With HSE06 on r²SCAN geometries, we obtain for SiGe (F-43m) with Zn on 6.25% of the Si sites (1.5×10²¹ cm⁻³) (ordered alloy, periodic array of neutral dopants, at the undoped r2SCAN lattice, no spin-orbit coupling) (remark: not checked against measurements) a number of free holes per dopant of 2 and a calculated band gap of the undoped host of 1.091 eV.
With r²SCAN, we obtain for anatase TiO2 (I41/amd) with Cl at 0.781% of the O positions and a dopant density of 4.6 × 10²⁰ /cm³ (periodic array of neutral dopants, at the undoped r2SCAN lattice, site symmetry m, no spin-orbit coupling) (remark: the same calculation in HSE06 missed its lab check; another form is close in energy, and other methods may prefer it) a Fermi level above the valence band edge of 2.804 eV, an optical effective mass of the electrons of 0.800 m_e and a unscreened plasma energy of 0.888 eV.
With r²SCAN+rVV10//rev-vdW-DF2, we obtain for scission of SiH3N(CH3)2* into N(CH3)2* and SiH3* on Si-terminated WSi2 (112) in its tetragonal form, precovered with 9.6 CO per nm² (1.24 nm² cell) (remark: the same calculation in rev-vdW-DF2 missed its lab check on clean surfaces' barriers; the layer has a lower arrangement that the search missed; the surface itself rearranges; counts from the reactant's rearranged layer; the top may be too high, as its layer is in a higher form than the reactant's; the search may have missed a lower arrangement of the layer; may include a further rebuilding of the surface; the layer is metastable; it binds differently on the clean surface) an energy of the transition state less that on the clean surface, both relative to the gas of 1.56 eV.
With PBEsol on HSE06 geometries, we obtain for a complex of an yttrium-on-hafnium substitution and a fluorine-on-oxygen substitution in hafnon (hafnium silicate) (charge -1, spin 1/2, about Cs symmetry) (remark: this charge is never the stable one) a net spin on all the F atoms of 0.00 electrons, a net spin on all the Hf atoms of 0.09 electrons, a net spin on all the O atoms of 0.42 electrons, a net spin on all the Si atoms of 0.49 electrons and a net spin on all the Y atoms of 0.00 electrons.
Calculations on the reaction Zr(tfac)* + F* + Htfac(g) → Zr(tfac)2* + HF(g) (tfac = trifluoroacetylacetonate) at the added Zr atom (originally bonded to 6 F) on (100) surface of β-ZrF4 with one ZrF4 unit added (1.54 nm² cell) with HSE06-D3(BJ)//r²SCAN+rVV10 (remark: not checked against measurements) yield a reaction energy of the ligand's uptake of -0.44 eV.
With r²SCAN, we obtain for a V_Si defect in the near-interface region of SiO2-on-Si0.5Ge0.5(001) with Si0.5Ge0.5 pseudomorphically strained to Si (4.9 Å into the Si0.5Ge0.5 from interface 1, at a site bonded to 2 Ge + 2 Si, Fermi level at the VBM of Si0.5Ge0.5, against Si) (remark: one site in one model; not checked against measurements) a formation energy (charge +1) of 3.67 eV.
With harmonic transition-state theory on rev-vdW-DF2, we obtain for the reaction Ru(chd)(CO)3* + O* → Ru(CO)3* + cyclo[CH(O)CH2CH2CHCHCH]* on Ru(10-11) (chd: 1,3-cyclohexadiene) (remark: this method missed its lab check on barriers; a ligand is bound by another atom than usual; only an estimate, as no saddle converged) a log10 of the backward rate constant in s⁻¹ (300 °C, per site at unit coverages) of 0.2.
With r²SCAN, we obtain for C-on-O substitutional defect near the amorphous SiO2/amorphous InGaZnO4 heterointerface (4.0 Å into the amorphous InGaZnO4 from interface 1) (remark: one site in one model; shallow levels aren't counted; includes a wider rearrangement of the stack) a stable charge with the Fermi level at the VBM of amorphous InGaZnO4 of 6 e and a stable charge with the Fermi level at the CBM of amorphous InGaZnO4 of 4 e.
With r²SCAN on HSE06 geometries, we obtain for a lanthanum-on-hafnium substitution in monoclinic hafnium oxide (charge +2, spin 3/2, about C1 symmetry, nucleus: Hf with 7 O at 2.00 to 2.31 Å, 7.45 Å from the atom with the most spin) (remark: a lower, rearranged state exists) a net spin on the atom (in its Voronoi cell) of -0.012 electrons.
With r²SCAN+rVV10, we obtain for an antiparallel bilayer of CdBr2 in AbC AcB stacking (sites lettered from the bottom, anions in capitals) an interlayer spacing between the facing atomic planes of 3.181 Å, an interlayer shear mode of rigid layers of 13.3 cm-1 and an interlayer breathing mode of rigid layers of 26.3 cm-1.
Calculations on AlN in the NaCl (B1) structure containing 4.17% strontium and 4.17% silicon on the metal sites (stress-free, one quasi-random Al44Sr2Si2N48 cell) with r²SCAN+rVV10 yield an effective coordination number of N of 5.7 and a mean bond length of N of 2.026 Å.
With r²SCAN, we obtain for an O atom (bonded to 3 In; 2.71 Å from the defect) at an O vacancy (charge +2; the missing O was bonded to 3 In; nearest metals In at 2.2 Å, In at 2.3 Å, In at 2.5 Å, In at 3.4 Å and In at 3.4 Å) in amorphous ternary oxide containing indium and gallium in a mole ratio of 2 to 1 (remark: such values missed their lab check; a learned potential made the glass) a quadrupole coupling C_Q of ¹⁷O of 6.65 MHz and a field-gradient asymmetry η of 0.30.